DFT results

compound	symmetry	case	theory	remark	result
wurtzite carborundum	-	+4.5% biaxial (10-10) strain at constant perpendicular cell length	PBE	-	E(ε) − E(0) 66.88 meV/atom; average in-plane stress (tensile positive) 20.89 GPa
NaCl-type calcium monoselenide	-	+2.4% (001) biaxial strain	LDA	-	E(ε) − E(0) 11.67 meV/atom; average in-plane stress (tensile positive) 2.971 GPa
CaF2-type platinum dialuminide	-	+4.5% (110) biaxial strain	MEAM (force field)	-	E(ε) − E(0) -59.80 meV/atom; average in-plane stress (tensile positive) -15.00 GPa
wurtzite ZnO	P63mc	+2% biaxial strain in the (0001) plane, other dimensions held	MACE-MPA-0 (machine-learned potential)	-	E(ε) − E(0) 8.773 meV/atom; average in-plane stress (tensile positive) 5.381 GPa
rocksalt zirconium monocarbide	Fm-3m, #225	shear strain of +1.12% between the [110] and [001] directions	CHGNet 0.3.0 (machine-learned potential)	-	E(ε) − E(0) 0.588 meV/atom; shear component of the stress tensor 1.200 GPa
TiSiC<sub>2</sub>	P-4m2, #115	+2% (110) biaxial strain	BLYP	-	E(ε) − E(0) 5.976 meV/atom; average in-plane stress (tensile positive) 3.886 GPa
zinc-blende AlP	F-43m	+2.4% shear strain between [110] and [001]	PBEsol+D3(BJ)	-	E(ε) − E(0) 2.166 meV/atom; shear component of the stress tensor 1.444 GPa
tetragonal strontium dicarbide	-	uniaxially strained by -2% along [110]	PBE	-	E(ε) − E(0) 2.368 meV/atom; uniaxial stress (tension positive) -1.899 GPa
D022 titanium trialuminide	-	uniaxially strained by -0.8% along [001]	PET-MAD-S 1.6 (machine-learned potential)	-	E(ε) − E(0) 0.588 meV/atom; uniaxial stress (tension positive) -1.499 GPa
tetragonal barium dioxide	I4/mmm, #139	shear strain of +3% between the [110] and [001] directions	PET-MAD-S 1.6 (machine-learned potential)	-	E(ε) − E(0) 1.474 meV/atom; shear component of the stress tensor 0.971 GPa
zinc-blende CdSe	F-43m	+1.6% biaxial strain in the (001) plane	vdW-DF-cx	-	E(ε) − E(0) 1.498 meV/atom; average in-plane stress (tensile positive) 0.570 GPa
ordered Sc<sub>0.5</sub>In<sub>0.5</sub>N	P4/mmm, #123	-3% biaxial (001) strain at constant perpendicular cell length	r²SCAN	-	E(ε) − E(0) 37.04 meV/atom; average in-plane stress (tensile positive) -17.30 GPa
antifluorite disodium selenide	Fm-3m, #225	uniaxially strained by -1.5% along [001]	LDA	-	E(ε) − E(0) 0.900 meV/atom; uniaxial stress (tension positive) -0.620 GPa
AlBNP	P3m1	+2.4% biaxial strain in the (0001) plane	PBEsol	-	E(ε) − E(0) 16.71 meV/atom; average in-plane stress (tensile positive) 9.441 GPa
ordered In<sub>0.5</sub>Al<sub>0.5</sub>P	P-4m2, #115	+0.8% (100) biaxial strain	GFN1-xTB (tight binding)	-	E(ε) − E(0) 1.140 meV/atom; average in-plane stress (tensile positive) 0.968 GPa
ScAlN2	P3m1	+2.4% biaxial strain in the (0001) plane, other dimensions held	SevenNet-l3i5 (machine-learned potential)	-	E(ε) − E(0) 16.15 meV/atom; average in-plane stress (tensile positive) 8.173 GPa
Si<sub>2</sub>CSn	Fmm2, #42	uniaxially strained by +1% along [001]	PBE	-	E(ε) − E(0) 0.832 meV/atom; uniaxial stress (tension positive) 1.430 GPa
SrGaGeH	P3m1	+1% biaxial strain in the (0001) plane	vdW-DF-C09	-	E(ε) − E(0) 1.596 meV/atom; average in-plane stress (tensile positive) 1.452 GPa
Al<sub>3</sub>P<sub>2</sub>Sb	I-4m2, #119	-0.8% (001) biaxial strain	PBE+D3	-	E(ε) − E(0) 1.046 meV/atom; average in-plane stress (tensile positive) -0.904 GPa
ZnKSb	P-6m2, #187	+4.5% (0001) biaxial strain	PBEsol	-	E(ε) − E(0) 38.64 meV/atom; average in-plane stress (tensile positive) 4.022 GPa
Ca<sub>3</sub>NSb	Pm-3m, #221	+3.6% strain along [001], no Poisson relaxation	MACE-MPA-0 (machine-learned potential)	-	E(ε) − E(0) 9.516 meV/atom; uniaxial stress (tension positive) 3.490 GPa
B1 titanium monocarbide	-	+1.2% (001) biaxial strain	GFN1-xTB (tight binding)	-	E(ε) − E(0) 4.374 meV/atom; average in-plane stress (tensile positive) 5.632 GPa
rhombohedral barium titanium oxide	R3m, #160	+1.5% (0001) biaxial strain	rigid-ion Morse (force field)	doubtful	E(ε) − E(0) 6.495 meV/atom; average in-plane stress (tensile positive) 5.286 GPa
MgZnO2	P4/mmm	+2.4% biaxial strain in the (110) plane	WC	-	E(ε) − E(0) 8.604 meV/atom; average in-plane stress (tensile positive) 5.656 GPa
wurtzite SiGe	P63mc	+1.2% biaxial strain in the (0001) plane	PBE	-	E(ε) − E(0) 3.665 meV/atom; average in-plane stress (tensile positive) 2.165 GPa
AlGaScN<sub>3</sub>	I4mm, #107	shear strain of +3% between the [110] and [001] directions	PET-MAD-S 1.6 (machine-learned potential)	-	E(ε) − E(0) 5.442 meV/atom; shear component of the stress tensor 5.949 GPa
α-magnesium dihydride	-	uniaxially strained by +1% along [110]	AM05	-	E(ε) − E(0) 0.313 meV/atom; uniaxial stress (tension positive) 0.971 GPa
AlB2-type niobium diboride	P6/mmm, #191	uniaxially strained by +0.5% along [0001]	MACE-MPA-0 (machine-learned potential)	-	E(ε) − E(0) 0.180 meV/atom; uniaxial stress (tension positive) 1.213 GPa
rhombohedral germanium monotelluride	-	uniaxially strained by -3% along [1-100]	PBE	-	E(ε) − E(0) 5.888 meV/atom; uniaxial stress (tension positive) -1.819 GPa
magnesium germanium nitride	R3m, #160	+1.5% biaxial (0001) strain at constant perpendicular cell length	PBE	-	E(ε) − E(0) 5.405 meV/atom; average in-plane stress (tensile positive) 4.630 GPa
cubic aluminium antimonide	-	uniaxially strained by -1.5% along [110]	rSCAN	-	E(ε) − E(0) 1.831 meV/atom; uniaxial stress (tension positive) -1.322 GPa
ordered Cd<sub>0.5</sub>Zn<sub>0.5</sub>S	P-4m2, #115	+2.4% (001) biaxial strain	RPBE	-	E(ε) − E(0) 4.991 meV/atom; average in-plane stress (tensile positive) 1.413 GPa